## Ta$_2$VN$_5$ (P2$_1$/c, #14)
DFT (r2SCAN) results
net magnetic moment μ: 0.00 μB per atom

## Ti$_2$B$_2$O$_7$ (C2/m, #12), (11-1) surface
DFT (r2SCAN) results
E$_{surf}$: 0.52 J/m^2

## MgFe$_2$Ni$_3$Sb$_3$ (P3m1, #156)
DFT (r2SCAN) results
site magnetic moment (max.): 3.32 μ_B
magnetization: 0.00 T
absolute DOS spin polarization at E$_F$: 0.00 %
energy of the lowest non-ferromagnetic order relative to the ferromagnetic state: -41 meV per magnetic atom

## MoMnP (Pnma, #62)
DFT (r2SCAN) results
bulk modulus K: 200 GPa

## NaBO$_2$ (I-42d, #122)
r²SCANh results
formation energy from the elements: -2.38 eV atom⁻¹
measured: NaBO2 (R-3c): formation enthalpy = -977 kJ/mol (298 K)

## SrNiF$_6$ (R-3, #148)
DFT (r2SCAN) results
modulus of rigidity: 10 GPa
elastic modulus (E): 28 GPa

## Y$_2$MgO$_4$ (Fd-3m, #227)
hybrid DFT (HSE06) results
theoretical smallest valence-to-conduction band separation at the same k-point: 5.44 eV
theoretical band gap with SOC: 5.42 eV

## Zr21S8 (I4/m)
DFT (r2SCAN) results
calculated density: 6.25 g/cm3
E$_{coh}$ per atom: 5.91 eV atom⁻¹
electronic density of states at the Fermi level N(E$_F$): 0.739 per eV per atom

## Cs$_4$Fe$_2$Mo$_2$O$_{11}$ (P2$_1$/m, #11)
DFT (r2SCAN) results
calculated density: 3.70 g/cm3
energy above the convex hull of competing phases: 86 meV per atom
E$_{coh}$ per atom: 4.92 eV atom⁻¹

## KTl$_2$ScF$_6$ (Fm-3m, #225)
DFT (r2SCAN) results
calculated density: 5.53 g/cm3
energy above the convex hull of competing phases: 21 meV per atom
E$_{coh}$ per atom: 4.52 eV atom⁻¹

## ZnO (P6$_3$/mmc, #194)
DFT (r2SCAN) results
theoretical band gap: 1.36 eV
measured: ZnO (hexagonal): band gap = 3.3 eV (4 K, direct)

## InAlSn3N4 (Pc)
r²SCAN+rVV10 results
calculated density: 6.52 g/cm3